Calculated properties

According to HSE06 hybrid DFT, nitrogen on the oxygen site near the interface of a-SiO₂ on a-InGaZnO₄ (5.5 Å from interface 1 in a-SiO₂, coordinated by 2 Si) (remark: one site in one model; this method missed its lab check) has a U_eff (q = 0) of 1.73 eV.
According to PBE0-D3(BJ)//ωB97X-D3(BJ), the gas-phase oxidative addition Rh(MeCp) + CH3CH2I → Rh(C2H5)(MeCp)I (remark: the same calculation in ωB97M-V missed its lab check on transition metals' reaction enthalpies) has an enthalpy of reaction at 298 K of -267.2 kJ/mol.
According to r2SCAN ΔSCF, B on Ga's site next to Ca on Ga's site in wurtzite GaN (P63mc) (charge -1, atom: B with 3 N at 1.46 to 1.56 Å, part of the defect) (remark: such values missed their lab check, which had only other elements) has a B 1s core-level shift with respect to B_Ga in the 0 charge state of -0.74 eV, an initial-state term of ΔEB(B 1s) (reference: B on the Ga site, defect charge 0) of -0.83 eV and a core-hole screening contribution to the B 1s binding-energy shift with respect to substitutional B_Ga with charge 0 of 0.09 eV.
According to HSE06-D3(BJ)//r2SCAN+rVV10, the etch step (*Si)SiCl3 + *Ge-Cl → *Si-*Ge + SiCl4(g), where the two that stay were already bonded before the step (SiCl4 leaving, with a neighbour's Cl; once the site has reacted with 2 HCl) on Si₀.₅Ge₀.₅(100)-(2×1):Cl (one Cl per dimer atom) (reactant geometry at the Si center: r(Si-Cl) = 2.04, 2.04, 2.04 Å, r(Si-Si) = 2.38 Å, the 2.38 Å bond dissociates, in-plane cell area 1.22 nm²) (remark: r2SCAN+rVV10 missed its lab check on barriers; includes the strain of a crowded layer; one random arrangement of the alloy) has a forward barrier height ΔE‡ of 1.42 eV.
At the HSE06 + one-dimensional multiphonon theory level, the V_O-C_O associate in monoclinic gallium(III) oxide (3-fold Ga-coordinated O site (mean distance 1.91 Å) and 4-fold Ga-coordinated O site (mean distance 2.01 Å), total magnetic moment 0 μB for q = 0 and 1 μB for q = -1) (remark: one charge is never the lowest (negative U); one vibration describes it poorly; such values missed their lab check badly, and real capture can be far faster) shows an electron capture cross-section σn at room temperature via direct multiphonon emission, defect charge q = 0 before capture of 2.3e-22 cm², an electron capture cross-section σn at 450 K via direct multiphonon emission, defect charge q = 0 before capture of 1.2e-19 cm², a Cn (300 K, direct multiphonon capture, defect charge q = 0 before capture) of 5.2e-15 cm³/s and an apparent activation energy for thermally activated electron capture, from σn(T) near 300 K, capture at charge 0 of 0.48 eV.
At the r2SCAN+rVV10//PBE0-D3(BJ) level, the gas-phase reaction CH2CNCCH → CH2CN + CHC (remark: not checked against measurements) shows a reaction enthalpy at 298 K of 355.3 kJ/mol.
At the ωB97M-V/C-PCM//B3LYP-D4 level, Si–O bond cleavage in Si(OH)F₂-OSi(OH)₃ (SiO₂ cluster model) by HO₂⁻ in aqueous solution with the anion's O–O bond left intact (associative pathway, 3 additional explicit waters, etchant concentration 1 mol/L) (remark: this method missed its lab check) shows a free energy of adduct intermediate IM3 with respect to the isolated reactants at 25 °C of -6.0 kJ/mol and a free energy of the product complex with respect to the isolated reactants at 25 °C of -47.9 kJ/mol.
At the r2SCAN meta-GGA level, the F_O defect in bromellite (beryllia) (μ_tot(q = -1) = 0 μB, μ_tot(q = -2) = 1 μB) (remark: one charge is never the lowest (negative U); one charge would lose its carrier to a band; such barriers missed their lab check, and real ones can be far lower) shows a classical electron capture barrier at charge -1 from the configuration coordinate diagram of 0.48 eV.
At the RPBE level, in-plane C diffusion at the Cu(111)/TiN(111) coincidence interface (Ti-terminated TiN) (4:3 heterointerface supercell, azimuthal angle 30°, misfit strain of -2.4% and -2.4% accommodated in TiN) (remark: the same calculation in r2SCAN missed its lab check; an idealized interface) shows an energy difference between substitutional C and the most stable state of C there of 1.04 eV and an energy of the C interstitial relative to the lowest-energy C configuration there of 0.00 eV.
According to HSE06 ΔSCF on r2SCAN+rVV10 geometries, a Cl atom (bonded to Al; one of 3 alike) of intact adsorbed AlCl3 on β-Si3N4(0001) with 6.0 F and 6.0 NH per nm² (coverage 0.67 per nm²) (remark: not checked against measurements) has a Cl 2p3/2 core-electron binding energy shift (ΔCEBE) relative to Cl bound to Al in an isolated AlCl₃ molecule of -1.82 eV.
At the r2SCAN ΔSCF level, an O atom (neighbours Zn at 1.98 Å (which has 5 O), Zn at 1.99 Å (5 O), In at 2.09 Å (6 O), In at 2.40 Å (5 O); 2.6 Å from the defect) at an O vacancy holding one H (charge -1; as H on metal; the missing O was bonded to 1 In and 2 Ga; nearest metals Ga at 1.7 Å, Ga at 1.8 Å, In at 2.4 Å, Zn at 2.8 Å and Zn at 3.2 Å) in amorphous-phase InGaZnO₄ (remark: not checked against measurements; a learned potential made the glass; metals trap two of the electrons, and in HSE06 such forms are almost never as stable as charge +1; without the cell's charged background, about 0.2 eV higher per unit of positive charge) shows an O 1s binding energy relative to the average for oxygen in the defect-free film of -0.55 eV.
At the HSE06 hybrid DFT level, vanadium replacing Ga in cubic gallium(III) arsenide (charge 0, spin 1, about Td symmetry, nucleus: As with 3 Ga at 2.45 to 2.46 Å and 1 V at 2.47 Å, 2.47 Å from the atom with the most spin, mean of 4 alike) (remark: the isotropic part lacks core polarization; in a test radical the isotropic part was over 25% off the all-electron value) shows a ⁷⁵As hyperfine principal component A1 (ordered by increasing magnitude) of -44.9 MHz, an intermediate-magnitude principal value of the ⁷⁵As hyperfine tensor of -44.9 MHz and a largest-magnitude principal value of the ⁷⁵As hyperfine tensor of -70.4 MHz.
According to optB88-vdW//rev-vdW-DF2, the reaction AlH3(N(CH3)3)* → AlH2(N(CH3)3)* + H* on Rh(111) precovered with 1.9 acac per nm² (1.57 nm² cell, acac: acetylacetonate) (remark: the same calculation in rev-vdW-DF2 missed its lab check on clean surfaces' barriers; it may split as it lands) has an intrinsic activation energy of the surface step, from the adsorbed reactant of 0.08 eV.
According to r2SCAN meta-GGA, an In atom (bonded to 5 O and 1 H; to 5 O without the defect; 2.26 Å from the defect) at an O vacancy holding one H (charge +1; as H on metal; the missing O was bonded to 4 In; nearest metals In at 2.2 Å, In at 2.3 Å, In at 2.3 Å, In at 2.4 Å and In at 3.6 Å) in amorphous In-Ga oxide (In:Ga = 3:1) (remark: such values missed their lab check, which had only other elements; a learned potential made the glass) has an indium-115 quadrupolar coupling C_Q of -322 MHz and an EFG tensor asymmetry of 0.78.
At the HSE06 hybrid DFT level, the B_Cd defect in CdMg₃Te₄ (P4̄3m) (ordered phase of the alloy) (remark: spin-orbit coupling matters here, and is left out; the host's gap may be too narrow; this method missed its lab check) shows a (+/−) CTL above the VBM of 2.32 eV and a (+/−) CTL below the CBM of 0.43 eV.
According to r2SCAN ΔSCF on r2SCAN+rVV10 geometries, an O atom (in C4H12O4Ti; bonded to C and Ti; accepting an H bond from O) of reacted Ti(OMe)4 (turned into C4H13O5Ti (with OH from the slab, on Si)) on OH/H-terminated Si(100)-(2×1) (one of each per dimer, all OH on the same side of the dimer row) (areal coverage of 0.85 per square nanometer) (remark: its lab check passed, but had no case like this; the surface is metastable, as it has a lower form; other products may be lower) has an O 1s core-level binding energy (CLBE, from the surface's pre-adsorption vacuum level, aligned to one measured peak) of 535.67 eV.
According to r2SCAN with a full core hole, the O atom (of those within 4 Å) whose 1s level changes most at an O vacancy (charge +2) in amorphous Ga-Zn-O with Ga:Zn = 5:1 (remark: such values missed their lab check; a learned potential made the glass; some sites include a lasting rearrangement of the glass) has a mean O K-edge absorption onset over 35 sites (cross-section threshold 0.25 Mb, 1 eV broadening, calibrated to the measured ZnO peak) of 532.65 eV, a min E_onset of the O K edge (35 sites, σ_abs = 0.25 Mb, broadening 1 eV, aligned to exp. ZnO peak) of 531.38 eV, an O K-edge onset (σ = 0.25 Mb, 1 eV broadening, calibrated to expt. ZnO peak, max. of 35 sites) of 533.57 eV, an O K-edge onset std. dev. (1σ, 35 sites) of 0.44 eV, a mean O K-edge onset energy of the 6 sites coordinated by 2 Ga and 1 Zn (at a cross section of 0.25 Mb, 1 eV broadening, aligned to the experimental ZnO peak) of 532.57 eV and a site-averaged O K-edge XANES onset energy (20 sites with 3 Ga nearest neighbors, 0.25 Mb cross-section criterion, 1 eV broadening, energy scale aligned with the measured ZnO peak) of 532.76 eV.
According to rev-vdW-DF2, the reaction Ni(Me-amd)2* → Ni(Me-amd)* + Me-amd* on Al/Ni-terminated NiAl(110) precovered with 12.2 Al per nm² (1.64 nm² cell, Me-amd: N,N'-dimethylacetamidinate) (remark: this method missed its lab check on clean surfaces' barriers; the surface itself rearranges; an adsorbed state may be short-lived; the barrier may be far too high, as the top wasn't joined to the reactant; no saddle, as the path falls straight to the products; further bonds break past the saddle) has an energy of the highest point on the proposed path relative to the adsorbed reactant of 0.69 eV.
At the r2SCAN meta-GGA level, the Niᵢ defect in W (tungsten) (Pm3̄n) (remark: not checked against measurements) shows a dissolution energy of Ni, referenced to bulk Ni of 4.86 eV.
At the PBEsol on r2SCAN geometries level, the Cr_Sc defect in AlSc (Pm3̄m) (remark: not checked against measurements) shows a defect formation energy of dissolved Cr, chemical potentials fixed by bulk Cr and bulk Sc of 1.66 eV.
According to HSE06 (partly with r2SCAN force constants) + T-matrix and Boltzmann transport, Pd on Si's site in 4H-SiC (P63mc) (4H polytype, hexagonal (h) Si site, charge +2, no free-carrier scattering, 1e20 defects/cm³, averaged over directions) (remark: the same calculation in r2SCAN missed its lab check on dopants that give free carriers; from a small supercell, whose images affect the defect strongly) has a lattice thermal conductivity κL at room temperature in the mass-only approximation for defect scattering of 188 W/m·K.
At the PBEsol on r2SCAN geometries level, vacancy-assisted Sc migration in WC (tungsten carbide) (P6̄m2) (replacing tungsten, with a tungsten-site vacancy as its partner) (remark: the same calculation in r2SCAN missed its lab check; may not be converged with the cell's size) shows an activation energy of diffusion at a fixed vacancy concentration of 3.29 eV.
At the level of a mean-field microkinetic model on optB88-vdW//rev-vdW-DF2 (worse than guessing on published processes), Ni thermal ALD process NiCl₂/1,3-cyclohexadiene on Ni(111) (doses: 10 Pa for 2 s then 100 Pa for 10 s, with 5 s purges, chd: 1,3-cyclohexadiene) (remark: this model missed its lab check; growth may be false or begin too cold, as the functionals may put it too far downhill; self-limited growth, with solid C favoured) shows a net GPC (Ni, 300 °C) of 2.2 atoms/nm².
At the r2SCAN meta-GGA level, an H atom (of a hydroxyl; nearest O at 0.976 and 1.80 Å; its O has In at 2.12 Å (which has 6 O), In at 2.26 Å (6 O)) at interstitial H (charge +1; as a hydroxyl; nearest metals Ga at 2.5 Å, In at 2.6 Å, In at 2.7 Å, In at 2.8 Å and In at 2.8 Å) in a-In–Ga–Zn–O with cation ratio In:Ga:Zn = 3:2:1 (remark: such values missed their lab check, which had only other elements; a learned potential made the glass) shows a C_Q (e²qQ/h) of ²H of 0.253 MHz and an EFG tensor asymmetry of 0.01.
According to HSE06 at r2SCAN's lattice, the Zn_In-Si_In associate in bixbyite indium(III) oxide (Ia3̄) (charge 0, C1 symmetry, local vibrational mode: the highest of 4 found about its light atoms, mainly a stretch of O-Si) (remark: its lab check passed, but had no case like this; the structure may be metastable in r2SCAN) has a vibrational frequency in the harmonic approximation of 827 cm^-1.
According to RPBE//rev-vdW-DF2, atomic F adsorbed on Si-terminated Mo₃Si(110) precovered with 17.7 Si per nm² (1.35 nm² of surface per periodic cell) (remark: the same calculation in rev-vdW-DF2 missed its lab check on clean surfaces; the search may have missed a lower arrangement of the layer) has an adsorption energy ΔE_ads (exothermic negative) of -5.04 eV and a ΔE_ads relative to the clean surface (positive = weaker adsorption) of -0.35 eV.
At the r2SCAN ΔSCF on HSE06 geometries level, a Hf atom (bonded to 5 O at 1.99 to 2.16 Å; 2.4 Å from the defect's centre; 0.4 Å into the amorphous HfO2 from the interface) at an O vacancy (charge +2; 0.6 Å into the amorphous InGaZn4O7 from the interface) in a stack of a-HfO₂/a-InGaZn₄O₇ stack (remark: atoms' shifts narrowly missed their lab check; one small model of the interface; includes a wider rearrangement of the stack; the frozen core made Hf's shifts 21% too large in test molecules) shows a hafnium 4f binding energy minus its average over the interior of the amorphous HfO₂ lacking the defect of 0.42 eV.
At the DD-PBE0 level, interstitial hydrogen in amorphous indium tin zinc oxide (In:Sn:Zn = 1:1:1) (150-atom supercell, sample 5) (remark: a learned potential made the glass; not checked against measurements) shows a charge transition level ε(+1/-1) below the CBM using the lowest-energy site of each charge state (-1 state restricted to the hydride) of -0.72 eV and a trap depth below EC of the (+1/-1) level, with the energetically preferred site taken for each charge of -0.33 eV.
At the CCSD(T)//ωB97X-D3(BJ) level, the gas-phase dissociative ionization e⁻ + ZnH(OSiMe3) → Zn(OSiMe3)⁺ (rearranged) + H + 2 e⁻ (remark: not checked against measurements) shows a thermodynamic threshold (T = 0 K) of 9.59 eV.
At the r2SCAN + Landauer transport level, Mn at the Σ11(113)[11̄0] STGB in bcc Mo (substitutional at Mo site, 3.04 solute atoms/nm²) (remark: this method missed its lab check on pure metals' clean boundaries; the functionals differ widely on the added resistance; what a magnetic solute adds depends strongly on the functional; the functionals differ on the solute's moment; may not be converged) shows a spin-up channel area-specific resistance of 2.07 fΩ m² and a spin-down areal resistance of 1.83 fΩ m².
According to HSE06 on r2SCAN geometries, bulk BP (F-43m) in which Ge substitutes for 3.12% of the P (N_Ge = 1.3×10²¹ cm⁻³) (without spin-orbit coupling, periodic arrangement of neutral dopant atoms, undoped bulk r2SCAN cell dimensions) (remark: not checked against measurements) has a shift of the valence band maximum on doping, referenced to the host atomic cores of 0.235 eV, an unfolded spectral weight of the valence band maximum of 92 %, a Ge character of the VBM of 5.8 %, a dopant-induced CB edge shift (host-core reference) of 0.074 eV, a conduction-band-edge spectral weight after doping of 99 % and a Ge contribution to the conduction band minimum of 1.1 %.
According to r2SCAN ΔSCF on r2SCAN+rVV10 geometries, an N atom (in C8H25N4Zr; bonded to H, 2 C and Zr) of reacted Zr(NMe2)4 (turned into C8H25N4Zr (with H from the slab, on O)) on amorphous Al₂O₃ surface with OH at an areal density of 7.2 nm⁻² (areal coverage of 0.45 per square nanometer) (remark: not checked against measurements; one small patch, and a learned potential made the glass; the surface is metastable, as it has a lower form; other products may be lower) has a N 1s core-electron binding energy shift (ΔCEBE) from N attached to 2 C and one Zr in gaseous Zr(N(CH3)2)4 of 1.58 eV, a ΔEB(N 1s), initial-state part (vs. N bound to 2 C and Zr in gas-phase Zr(NMe2)4) of 1.59 eV and a ΔEFS, final-state part of the N 1s CLS referenced to N bound to 2 C and Zr in gaseous Zr(N(CH3)2)4 of -0.01 eV.